Calculated properties

Task: estimate the DFT (r2SCAN) result for Nb on Hf's site next to interstitial H in monoclinic HfO2 (P21/c) (charge +1, C1 symmetry, local vibrational mode: the 2nd highest of 2, a bend or wag of H across its bond to O).
Answer: harmonic wavenumber 966 cm-1 and harmonic wavenumber (¹⁸O in place of ¹⁶O at an O 0.98 Å from the defect's H) 964 cm-1

Q: What does PBEsol with a finer k-mesh on r2SCAN+rVV10 geometries give for a short-circuited Ta(001)/Hf0.5Zr0.5O2(001)/Ta(001) capacitor with the film in the ferroelectric Pca2_1 phase (8 cation planes thick, ordered alloy, bcc Ta strained to fit the film, abrupt single-domain model, polarization counted from cubic fluorite) (remark: the same calculation in HSE06 missed its lab check)?
A: The electron barrier (interface that the polarization points away from) is 1.14 eV, the electron barrier (interface that the polarization points toward) is 0.85 eV, the hole barrier (interface that the polarization points away from) is 2.89 eV and the hole barrier (interface that the polarization points toward) is 3.18 eV.

Q: What does harmonic transition-state theory on optB88-vdW//rev-vdW-DF2 give for the reaction Ru(cod)(CO)* → Ru(CO)* + cod* on Ru(0001) (cod: 1,5-cyclooctadiene) (remark: the same calculation in rev-vdW-DF2 missed its lab check on barriers; the barrier may be too low, as DFT didn't follow the whole path; DFT didn't follow the whole path)?
A: The log10 of the forward rate constant in s⁻¹ (200 °C) is -0.2, the log10 of the forward rate constant in s⁻¹ (300 °C) is 2.1, the log10 of the forward rate constant in s⁻¹ (400 °C) is 3.7 and the log10 of the backward rate constant in s⁻¹ (300 °C, per site at unit coverages) is 5.3.

Task: estimate the r2SCAN+rVV10 result for ZB GaN containing germanium dopants on 6.25% of cation sites and compensating cation vacancies at a site fraction of 2.08% (stress-free, one quasi-random Ga44Ge3N48 cell).
Answer: volume per cation site 22.56 Å³

Task: estimate the DFT (r2SCAN) result for an O atom (bonded to 1 Ga and 2 Zn; 2.62 Å from the defect) at interstitial H (charge -1; as H on metal; nearest metals Zn at 1.6 Å, In at 2.1 Å, Zn at 2.1 Å, Ga at 3.0 Å and In at 3.2 Å) in a-InGaZnO4 (low density, 4.75 g/cc) (remark: such values missed their lab check; a learned potential made the glass; usually not the lowest form at this charge).
Answer: quadrupole coupling C_Q of ¹⁷O 5.72 MHz and field-gradient asymmetry η 0.77

Task: estimate the HSE06-D3(BJ)//r2SCAN+rVV10 result for the reaction Zr* + F* + CH4(g) → Zr(CH3)* + HF(g) at a top Zr atom (originally bonded to 6 F) on amorphous-state ZrF4 (1.39 nm² cell) (remark: not checked against measurements; one site of one small amorphous model).
Answer: reaction energy of the ligand's uptake 2.30 eV

Q: What does DFT (LDA) give for a (001) superlattice of rutile TiO2 and SiO2 (3 and 3 cation planes in turn, stress-free, space group Amm2, the ideal rutile cell's axes a ≤ b, single domain at 0 K and fixed strain) (remark: the same calculation in r2SCAN+rVV10 missed its lab check; the cell is polar, so this may be a frozen ferroelectric's response; undoped rutile TiO2 comes out much too soft)?
A: The permittivity between fields of ±1 MV/cm (normal to the layers) is 21.8, the polarization induced by 1 MV/cm (normal to the layers) is 1.84 μC/cm² and the energy density stored at 1 MV/cm (normal to the layers) is 0.92 J/cm³.

Q: What does RPBE give for interstitial C at the RuAl(110)/Ti-terminated TiN(111) interface (one solute atom per 1.64 nm², matched at 13:21 surface cells, rotated by 11.3°, TiN strained by 1.7% and -1.2%) (remark: the same calculation in r2SCAN missed its lab check; an idealized interface, with no sites tried inside the TiN; the conductor would break within itself first)?
A: The Rice-Wang change in the work of separation per solute atom (negative if embrittling) (solute on the TiN fracture surface) is 0.48 eV.

Q: What does DFT (r2SCAN) give for the point defect F_i in B1 magnesia (charge -1)?
A: The distance from F to Mg (the 4 nearest Mg) is 1.87 Å, the stretching force constant between F and Mg (the 4 nearest Mg) is 9.2 eV/Å², the distance from F to O (the 4 nearest O) is 2.17 Å and the stretching force constant between F and O (the 4 nearest O) is 10.5 eV/Å².

Q: What does ωB97M-V//ωB97X-D3(BJ) give for the gas-phase dissociative ionization e⁻ + TaF5(NH3) → TaF4(NH3)⁺ + F + 2 e⁻ (remark: not checked against measurements)?
A: The thermochemical threshold energy at 0 K is 12.77 eV.

Task: estimate the PBEsol on r2SCAN+rVV10 geometries result for perovskite SrTiO3 with 1 Ba for Sr in 4 formula units ((110) film at +2% biaxial strain, space group Pm, pseudocubic axes a ≤ b) (remark: this method missed its lab check; for one orientation of the dopants).
Answer: optical permittivity along a 5.97, optical permittivity along b 5.97 and optical permittivity along c 5.67

Task: estimate the ωB97M-V//ωB97X-D3(BJ) result for the reactant complex of the gas-phase reaction Ru(cyclo[CHCHCHCHN])(EtCp) + Si(NH2)4 → Ru(NHSi(NH2)3)(EtCp) + cyclo[CHCHCHCHNH] (singlet; second reactant: a molecular model of an amino group; surface modeled: silicon nitride) (remark: not checked against measurements).
Answer: enthalpy at 298 K relative to the separated reactants -27.4 kJ/mol

Q: What does rev-vdW-DF2 give for AlH2Cl* → AlH2* + Cl* on Mo(110) (remark: this method missed its lab check; no saddle, as the path falls straight to the products; the top lies below the separated reactants or products)?
A: The energy of the proposed path's top above the adsorbed reactant is -0.01 eV and the energy of the proposed path's top relative to the gas-phase reactant is -3.10 eV.

Q: What does DFT (r2SCAN) give for polar orthorhombic (Pca21) Hf0.5Zr0.5O2 with Mg on 3.12% of the cation sites and compensating vacancies on 1.56% of the O sites ((111) film at 0% biaxial strain, one quasi-random Zr16Hf15MgO63 cell, uniform polarization reversal with oxygen crossing the cation planes, through Pbcm) (remark: not checked against measurements)?
A: The switching barrier is 156.7 meV per formula unit, the energy of the reversed state relative to the start, with the dopants left in place is 0.7 meV per formula unit and the spontaneous polarization (half the charge switched along c) is 67.6 μC/cm².

Task: estimate the PBEsol (partly with r2SCAN force constants) + T-matrix and Boltzmann transport result for the point defect Se_As in zinc-blende indium(III) arsenide (F-43m) (charge +1, no free-carrier scattering, 1e20 defects/cm³) (remark: the same calculation in r2SCAN missed its lab check on dopants that give free carriers; the host's gap nearly or wholly closes in this functional).
Answer: lattice thermal conductivity at 300 K (with only the defect's mass change) 20.8 W/(m K)

Task: estimate the r2SCAN-D4//ωB97X-D3(BJ) result for the CF3 + NO dissociation channel of the isolated CF3NO molecule (parent molecule: trifluoronitrosomethane) (remark: not checked against measurements).
Answer: bond dissociation energy at 0 K 1.48 eV